First-principles data

Calculations on LiAuH2 (space group R-3m) (-3% uniaxial strain along [11-20]) with MACE-MPA-0 (machine-learned potential) (remark: without LO-TO splitting) yield a highest Γ-point phonon frequency of 1967 cm⁻¹. With PBEsol, we obtain for ordered Hf2Te0.5S0.5 (space group Amm2, No. 38) a D(E) averaged from about 0.4 eV below to about 0.4 eV above E_F of 0.429 states/eV per atom and a maximum zone-centre vibrational frequency of the computational cell of 313.9 cm⁻¹. Calculations on Mn3V6Ti2Hf (space group Immm, No. 71) (-2.4% biaxial strain in the (001) plane) with r2SCAN yield a min. optical phonon freq. at Γ (imag. as negative) of 138.9 cm⁻¹. With r²SCAN+D3(BJ), we obtain for Cu2ScYO4 (space group P-3m1, No. 164) an average electron effective mass of 0.92 m_0. With r²SCAN-L, we obtain for NbOCl2Br (space group C2/m, No. 12) (remark: doubtful) an orientationally averaged effective hole mass (harmonic average) of 3.534 m_0. With PBEsol, we obtain for Z-phase CrTaN (-0.75% biaxial strain in the (001) plane) an average volume per atom of 11 Å³/atom. Calculations on CuCaSi3 (space group I4mm, No. 107) with r²SCAN+SOC yield a D(E) averaged from about 0.2 eV below to about 0.2 eV above E_F of 0.187 states/eV per atom. With PBEsol, we obtain for BNbO4 (space group F-43m) (-1% biaxial strain in the (001) plane) a min. optical phonon freq. at Γ (imag. as negative) of -42.79 cm⁻¹, a relative permittivity ε_r (electronic contribution, averaged over directions) of 2.833, a directionally averaged long-wavelength refractive index of 1.683 and a birefringence Δn (n_e − n_o) of 0.018. Calculations on ordered Si0.5Ge0.5 (space group P6_3/mmc, No. 194) with RPA@r²SCAN yield an energy difference ΔE with respect to the zincblende phase of 477.1 meV atom⁻¹. With HSE06+D3(BJ), we obtain for VMoSe4 (space group P-6m2, No. 187) a min. optical phonon freq. at Γ (imag. as negative) of 35.01 cm⁻¹. Calculations on CsWBr6 (cesium hexabromotungstate(V)) (space group R-3m, No. 166) (+4.5% biaxial strain in the (0001) plane) with HSE06 yield a calculated electronic band gap of 0.0 eV. Calculations on Al3PNSb (space group P3m1, No. 156) with LDA yield an average volume per atom of 19 Å³/atom.